Computed values

Q: What does LAK on r2SCAN geometries give for a Zn atom (bonded to 4 O; to 5 O without the defect; 3.54 Å from the defect) at interstitial H (charge -1; as a hydroxyl; nearest metals Ga at 2.4 Å, Zn at 2.6 Å, Ga at 2.6 Å, In at 2.7 Å and In at 2.9 Å) in InGaZnO4 quenched into the amorphous state at 3 K ps⁻¹ (remark: such values missed their lab check; a learned potential made the glass; metals trap two of the electrons, and in HSE06 such forms are almost never as stable as charge +1; includes a lasting rearrangement of the glass)?
A: The ⁶⁷Zn quadrupole coupling C_Q (eQV_zz/h) is 18.5 MHz.

Task: estimate the HSE06 on r2SCAN geometries result for a Zn atom (bonded to 4 O; 3.98 Å from the defect) at an O vacancy holding one H (charge -1; as H on metal; the missing O was bonded to 1 In and 3 Zn; nearest metals Zn at 2.0 Å, Zn at 2.1 Å, Zn at 2.4 Å, In at 2.5 Å and Zn at 3.1 Å) in non-crystalline In-Zn oxide of metal composition In:Zn = 1:3 (remark: such values missed their lab check; a learned potential made the glass; it may ionize in a larger cell; metals trap two of the electrons, and in HSE06 such forms are almost never as stable as charge +1; includes a lasting rearrangement of the glass).
Answer: ⁶⁷Zn quadrupole coupling C_Q (eQV_zz/h) 24.8 MHz

Task: estimate the HSE06 on r2SCAN geometries result for a Zn atom (bonded to 3 O; 3.81 Å from the defect) at an O vacancy (charge 0; the missing O was bonded to 3 In and 1 Zn; nearest metals Zn at 1.7 Å, In at 1.8 Å, In at 2.2 Å, In at 2.6 Å and Zn at 3.5 Å) in non-crystalline In–Ga–Zn oxide with [In]:[Ga]:[Zn] = 2:1:1 (remark: such values missed their lab check; a learned potential made the glass).
Answer: ⁶⁷Zn quadrupole coupling C_Q (eQV_zz/h) 57.5 MHz

Q: What does LAK on r2SCAN geometries give for a Zn atom (bonded to 4 O; 2.90 Å from the defect) at interstitial H (charge -1; as H on metal; nearest metals In at 1.7 Å, Ga at 1.9 Å, Zn at 2.9 Å, Ga at 3.0 Å and Ga at 3.2 Å) in non-crystalline In–Ga–Zn oxide with [In]:[Ga]:[Zn] = 3:1:2 (remark: such values missed their lab check; a learned potential made the glass; usually not the lowest form at this charge)?
A: The ⁶⁷Zn quadrupole coupling C_Q (eQV_zz/h) is 22.0 MHz.